Simulation summary

At the DFT (r2SCAN) level, Nb2PtSe6 (C2/m) shows a superconducting gap variation over the Fermi surface (r2SCAN) of 132 %, a ξ0 (clean limit, r2SCAN) of 229 nm, a r2SCAN London penetration depth λL in the clean limit of 126 nm, a λ⟨ω²⟩ (r2SCAN) of 80 meV² and a r2SCAN logarithmically averaged phonon energy ħω_log of 5.8 meV.
At the DFT (r2SCAN) level, Co2AsTe2 (P63/mmc) shows a superconducting gap variation over the Fermi surface (r2SCAN) of 113 %, a ξ0 (clean limit, r2SCAN) of 828 nm, a r2SCAN London penetration depth λL in the clean limit of 76 nm, a λ⟨ω²⟩ (r2SCAN) of 138 meV² and a r2SCAN logarithmically averaged phonon energy ħω_log of 13.4 meV.
According to DFT (r2SCAN), Zr5Sb3Se (P63/mcm) has a superconducting gap variation over the Fermi surface (r2SCAN) of 56 %, a ξ0 (clean limit, r2SCAN) of 68 nm, a r2SCAN London penetration depth λL in the clean limit of 84 nm, a λ⟨ω²⟩ (r2SCAN) of 167 meV² and a logarithmic average phonon frequency ω_log of 12.7 meV.
At the DFT (r2SCAN) level, PdLi2As2 (I41/amd) shows a superconducting gap variation over the Fermi surface (r2SCAN) of 68 %, a ξ0 (clean limit, r2SCAN) of 268 nm, a r2SCAN London penetration depth λL in the clean limit of 68 nm, a λ⟨ω²⟩ (r2SCAN) of 150 meV² and a r2SCAN logarithmically averaged phonon energy ħω_log of 10.7 meV.
According to DFT (r2SCAN), Sn2LiP2 (R-3m) has a superconducting gap variation over the Fermi surface (r2SCAN) of 24 %, a ξ0 (clean limit, r2SCAN) of 139 nm, a r2SCAN London penetration depth λL in the clean limit of 90 nm, a λ⟨ω²⟩ (r2SCAN) of 131 meV² and a r2SCAN logarithmically averaged phonon energy ħω_log of 5.8 meV.